- gaseous GeHFCl2, name: dichlorofluorogermane: G0W0@ωB97X-D3(BJ)//ωB97X-D3(BJ) BE of occupied level 1 (levels counted from the highest, degeneracies grouped) 12.5 eV, BE of occupied level 2 (levels counted from the highest, degeneracies grouped) 12.6 eV, BE of occupied level 3 (levels counted from the highest, degeneracies grouped) 13.0 eV, BE of occupied level 4 (levels counted from the highest, degeneracies grouped) 14.1 eV, BE of occupied level 5 (levels counted from the highest, degeneracies grouped) 14.2 eV, BE of occupied level 6 (levels counted from the highest, degeneracies grouped) 15.9 eV
- sublimation Mg2(C8H17N2)4(s) → Mg2(C8H17N2)4(g) (C8H17N2 has SMILES CC[N-]C(C)=NC(C)(C)C), molecular solid, space group P21/c, 4 f.u. per primitive cell, ordered approximation to the disordered crystal: rev-vdW-DF2 (remark: this method missed its lab check on differences between like compounds; this functional's sublimation energies depend on the pseudopotentials) vibrationless sublimation energy Δ<sub>sub</sub>E at 0 K 174.3 kJ mol⁻¹, ΔH<sub>sub</sub>(298 K) estimated as ΔE<sub>static</sub> − 2RT 169.4 kJ mol⁻¹, cohesive energy of the crystal relative to unrelaxed molecules 184.8 kJ mol⁻¹, ΔE<sub>relax</sub> (isolated molecule, crystal geometry → optimized geometry) -10.5 kJ mol⁻¹
- polar orthorhombic (Pca21) ZrO2 with Ba on 6.25% of the cation sites and Ta on 12.5% of the cation sites, stress-free, one quasi-random Zr26Ta4Ba2O64 cell: DFT-HSE06 (remark: not checked against measurements) calculated band gap (counting any defect levels) 4.7 eV
- amorphous mixed oxide of indium, gallium and zinc in the atomic proportions 1:3:6, O atom (of a hydroxyl; neighbours Zn at 1.96 Å (which has 4 O), Zn at 2.01 Å (4 O); H at 0.969 Å; 0.97 Å from the defect) at interstitial H (charge -1; as a hydroxyl; nearest metals Ga at 2.3 Å, Zn at 2.3 Å, Zn at 2.6 Å, Zn at 2.7 Å and Zn at 2.8 Å): HSE06 ΔSCF on r²SCAN geometries (remark: a learned potential made the glass; metals trap two of the electrons, and in HSE06 such forms are almost never as stable as charge +1; without the cell's charged background, about 0.2 eV higher per unit of positive charge) oxygen 1s core-level binding energy minus its mean value in the film without defects 0.13 eV
- h-BN (P63/mmc), Mg on B's site next to a vacancy of B, at the measured lattice, charge -2, atom: Mg with 4 N at 1.89 to 2.47 Å, part of the defect: DFT-r2SCAN Mg Bader charge q (ground state) 1.63 e
- tellurium diffusing through bulk rhodium: RPBE (remark: the same calculation in r2SCAN missed its lab check) migration energy of the Te–vacancy pair on Rh sites 1.75 eV
- Pt(CH<sub>2</sub>CHCH<sub>2</sub>)<sub>2</sub> on PtSi(011) (axes b < a < c), Si termination, precovered with 5.7 Cl per nm², surface cell area 1.58 nm²: rev-vdW-DF2 shortest Pt–Si bond length between adsorbate and surface 2.36 Å, shortest Pt(adsorbate)–Pt(surface) bond length 2.83 Å, shortest C–Si bond length between adsorbate and surface 1.89 Å, longest intra-adsorbate Pt-C bond length 2.41 Å, d<sub>max</sub>(C-C) within the adsorbate 1.50 Å
- the reaction SiH2I2* → SiH2I* + I* on Co/Si-terminated CoSi(100) precovered with 1.9 (EtCp) per nm², 1.56 nm² cell: harmonic transition-state theory on r²SCAN+rVV10//rev-vdW-DF2 (remark: the same calculation in rev-vdW-DF2 missed its lab check on clean surfaces' barriers; it may split as it lands; the barrier may be too low, as DFT didn't follow the whole path; the slab's lower magnetic state isn't used) log10(k<sub>f</sub>/s⁻¹) at 200 °C 4.2, log10(k<sub>f</sub>/s⁻¹) at 300 °C 5.7, log10(k<sub>f</sub>/s⁻¹) at 400 °C 6.8
- isolated Co adatom on one Pt layer pseudomorphic with Ir(111): transition-state theory on r²SCAN+rVV10 (remark: not checked against measurements; the added element's arrangement is assumed; only a scale, as the barrier is under 3 kT) adatom hop rate per path along the easy diffusion direction at 250 °C 5.7e+10 s⁻¹, adatom hop rate per path along the easy diffusion direction at 400 °C 1.1e+11 s⁻¹
- amorphous Si<sub>3</sub>N<sub>4</sub> bearing 4.3 NH<sub>2</sub> groups and 4.3 NH groups per square nanometer, Si atom (in a molecule with no bond to the surface; bonded to 2 N and 2 C) of intact adsorbed SiMe2(NMe2)2, at a coverage of 0.86/nm²: PBEsol ΔSCF on r²SCAN+rVV10 geometries (remark: not checked against measurements; one small patch, and a learned potential made the glass; the surface is metastable, as it has a lower form) Si 2p3/2 CLS w.r.t. Si coordinated to 2 N and 2 C in the free Me2Si(NMe2)2 molecule -0.62 eV
- a-Ga<sub>2</sub>O<sub>3</sub>, O atom (bonded to 3 Ga; 2.55 Å from the defect) (the higher in shift of 2 such) at an O vacancy holding one H (charge +1; as H on metal; the missing O was bonded to 3 Ga; nearest metals Ga at 1.9 Å, Ga at 2.1 Å, Ga at 2.1 Å, Ga at 3.0 Å and Ga at 3.2 Å): DFT-r2SCAN (remark: not checked against measurements; a learned potential made the glass; without the cell's charged background, about 0.2 eV higher per unit of positive charge; with the core hole its sign may differ) O 1s XPS binding energy shift (initial-state approximation) referenced to the mean of all O sites in the defect-free film -0.13 eV, O 1s BE shift (initial state only, same atom, defective minus pristine) 0.34 eV
- amorphous mixed oxide of indium, gallium and zinc in the atomic proportions 1:4:1, Ga atom (bonded to 4 O; 2.54 Å from the defect) at an O vacancy holding two H (charge +2; as one H on metal and a hydroxyl; the missing O was bonded to 3 Ga; nearest metals Ga at 1.5 Å, Zn at 2.9 Å, Ga at 3.0 Å, Ga at 3.0 Å and Ga at 3.0 Å): HSE06 on r²SCAN geometries (remark: such values missed their lab check; a learned potential made the glass; includes a lasting rearrangement of the glass) ⁷¹Ga C_Q 34.4 MHz
- gaseous Si(OH)(OtBu)2, name: bis(tert-butoxo)(hydroxo)silicon: G0W0@ωB97X-D3(BJ)//ωB97X-D3(BJ) (remark: not checked against measurements) BE of occupied level 1 (levels counted from the highest, degeneracies grouped) 7.6 eV, BE of occupied level 2 (levels counted from the highest, degeneracies grouped) 10.4 eV, BE of occupied level 3 (levels counted from the highest, degeneracies grouped) 10.7 eV, BE of occupied level 4 (levels counted from the highest, degeneracies grouped) 11.0 eV, BE of occupied level 5 (levels counted from the highest, degeneracies grouped) 11.2 eV, BE of occupied level 6 (levels counted from the highest, degeneracies grouped) 12.2 eV
- reaction SiH<sub>2</sub>Cl<sub>2</sub>* → SiHCl<sub>2</sub>* + H* on Si-terminated CoSi<sub>2</sub>(111) precovered with 0.7 iPr-dad per nm², 1.49 nm² cell, iPr-dad: 1,4-diisopropyl-1,4-diazabutadiene: r²SCAN+rVV10//rev-vdW-DF2 (remark: not checked against measurements) ΔE<sub>rxn</sub> (species adsorbed separately) -1.47 eV
- Ge diffusion in bulk hcp Ru: RPBE (remark: the same calculation in r2SCAN missed its lab check) migration energy of the Ge–vacancy pair on Ru sites 1.91 eV
- ZnO, chromium incorporated on the zinc sublattice, charge state +1, 3 unpaired electrons, free-carrier scattering neglected, defect concentration 1 × 10²⁰ cm⁻³, directionally averaged: r²SCAN + T-matrix and Boltzmann transport (remark: this method missed its lab check on dopants that give free carriers; the defect's scattering is probably a little low; leaves out scattering by the defect's spin or reorientation) lattice thermal conductivity at 300 K with defect scattering from force-constant changes only 34.2 W/(m·K)
- rutile TiO<sub>2</sub> (#136), vanadium incorporated on the titanium sublattice, total magnetic moment 1 μB for q = 0 and 2 μB for q = -1: DFT-HSE06 (remark: depends on the cell's size) ε(0/1-) − E<sub>v</sub> 2.18 eV, E<sub>c</sub> − ε(0/1-) 1.24 eV
- ordered AlSb<sub>0.5</sub>As<sub>0.5</sub> (#115), ruthenium interstitial defect, alloy with ordered site occupancies: DD-RSH-CAM (remark: a lower state may be missing; a charge may not be stable; this method missed its lab check) upper limit of the stable charge-state range 2 e
- bilayer of GaSe-type GaInS2 (S-In-Ga-S from the bottom) on ZrS2 in AbC BccB stacking, stacking listed bottom to top, anions in uppercase, layers strained to a common in-plane lattice constant: optB86b-vdW (remark: not checked against measurements) valence band edge referenced to the upper vacuum level -6.200 eV, conduction band minimum relative to the top vacuum level -5.038 eV
- HCl-loaded (6.1 per nm²) GaN(10-10) with one OH bound to each top Ga and one H bound to each top N, 0.99 nm² surface cell: HSE06//r²SCAN+rVV10 (remark: a rebuilt layer, which a real surface needn't reach) valence band edge of the top half of the slab, referenced to the vacuum level -7.88 eV, vacuum-referenced CBM projected on the upper half of the slab -4.38 eV
- Mo (#229), decohesion at a (100) layer of silver atoms substituting for molybdenum, 1 Ag per 4 primitive in-plane unit cells (planar density 2.52 × 10¹⁴ cm⁻²), electrically neutral cell, fracture plane between layers initially 1.58 Å apart: DFT-r2SCAN (remark: r2SCAN probably overstates the clean faces' magnetism) energy per unit area to pull the two half-crystals rigidly apart by 0.25 Å 0.352 J/m², energy per unit area to pull the two half-crystals rigidly apart by 0.45 Å 0.967 J/m², energy per unit area to pull the two half-crystals rigidly apart by 0.65 Å 1.692 J/m², energy per unit area to pull the two half-crystals rigidly apart by 0.9 Å 2.585 J/m², energy per unit area to pull the two half-crystals rigidly apart by 1.4 Å 4.050 J/m², energy per unit area to pull the two half-crystals rigidly apart by 2.2 Å 5.367 J/m²
- monoclinic HfO<sub>2</sub>, carbon–tin defect pair (C<sub>O</sub>–Sn<sub>Hf</sub>), on O bonded to 4 Hf at 2.20 Å on average, magnetization 1 μB per cell at charge -1 and 0 μB per cell at charge -2: DFT-r2SCAN (remark: one charge is never the lowest (negative U); the host also self-traps holes; such energies were too low in their lab check) vertical emission energy for radiative capture of a hole by the defect in charge state -2 1.40 eV, E<sub>abs</sub> for hole photoemission to the valence band from q = -1 (vertical) 3.25 eV
- zinc blende SiC, selenium incorporated on the carbon sublattice, defect charge +1, spin magnetic moment 1 μ<sub>B</sub>: HSE06 (partly with r²SCAN force constants) + T-matrix (remark: not checked against measurements; the defect's scattering is probably a little low; a charged defect's resonance can depend on the cell's size; leaves out scattering by the defect's spin or reorientation) lowest phonon scattering resonance frequency (sharp or broad) from phase-shift analysis 5.3 THz
- near-interface O vacancy complexed with 2 H atoms at Si<sub>4</sub>O<sub>5</sub>N<sub>2</sub>/Si(001), 0.6 Å into the a-Si<sub>4</sub>O<sub>5</sub>N<sub>2</sub> from interface 1: TASK (remark: one site in one model; shallow levels aren't counted) defect charge stable across the Si bandgap 0.00 e